DFT results

Crystal; Case; Theory; Remark; ΔE_TS vs. neutral passivated site and a hole at the Si valence band maximum [eV]; FS energy w.r.t. neutral passivated site + h⁺ at E_VBM(Si) [eV]
threefold-coordinated Si atom with one dangling bond and three Si neighbours, near the interface between HfO2 and Si(001); 0.6 Å into the Si from interface 1, the upper (001) face of Si against HfO2, total charge +1, reaction: Si-H → bare Si + H in a nearby bond; HISS; "one path at one site in one model; the same calculation in HSE06 missed its lab check"; 2.15; 1.02